[DFT-PBEsol] Cu8Mg3Y in Cm, Ag(Cu) (site 1 of 4), substituted fraction x = 1/24: electronic DOS in a window of about ±0.4 eV centered on the Fermi energy = 0.459 states/eV per atom
[DFT-PBEsol] Sn3Te in P4/mmm, (110)-oriented surface, 9.2 Å thin film: surface energy σ = 0.38 J/m²
[DFT-PBEsol] Ir8Pt in I4/mmm, (100)-oriented surface, 12.2 Å thin film: electronic DOS in a window of about ±0.2 eV centered on the Fermi energy = 1.276 states/eV per atom
[DFT (LDA)] B4Ca2NiRh4 in Fmmm (remark: doubtful: the average over energy may be far from the value at the Fermi level itself, and can even change the other way): electronic DOS in a window of about ±0.4 eV centered on the Fermi energy = 0.197 states/eV per atom
[mBEEF] Ag3Ba4Hf2LiS10 in P1 (remark: doubtful: it includes the strain energy of another functional's geometry): energy of mixing ΔE_mix (reference states: Ba2Li2HfS5 and Ba2Ag2HfS5, both in space group C2/m) = -3.602 meV atom⁻¹
[DFT (LDA)] NpIr2Si2 in P4/nmm (remark: not the ground state; doubtful: it includes the strain energy of another functional's geometry): ΔEf = -0.60 eV/atom
[DFT-HSE06] luzonite (AsCu3S4), Ni(Cu) (site 1 of 2), substituted fraction x = 1/15: electronic DOS in a window of about ±0.4 eV centered on the Fermi energy = 0.072 states/eV per atom
[v2-sregTM] C6NbTi5 in C2/m, (010)-oriented surface, 9.2 Å thin film: electronic DOS in a window of about ±0.2 eV centered on the Fermi energy = 0.398 states/eV per atom